First-principles data

compound; space group; system; functional; calculated electronic band gap [eV]; measured
TaAl; P4/mmm; (110) surface, 11.9 Å film; DFT-PBE; 0.0; bulk TaAl (phase not stated): band gap = 0 eV (metallic, no gap)